DFT results

Task: estimate the r2SCAN result for AlSc₂N₃ (C2/m).
Answer: θ_D^el 923.7 K

Task: estimate the PBEsol result for As substituting for S (5-fold site) in Y2OS2 (P21/c) (1 in 16).
Answer: net magnetic moment of the simulation cell (spin only) 1 μ_B and largest local spin magnetic moment μ_spin 0.412 μ_B

Task: estimate the rVV10 result for a sheet of WSTe (R3m) (1 layer) (remark: doubtful).
Answer: CBM depth below vacuum 4.62 eV

Task: estimate the HSE06 result for the (101̄0) surface of MnTaGe (P6̄2m) (22.2 Å thick).
Answer: density of states within about 0.2 eV of the Fermi energy 0.290 states/eV per atom, spin polarisation near the Fermi level 26.38 % and largest local spin magnetic moment μ_spin 3.845 μ_B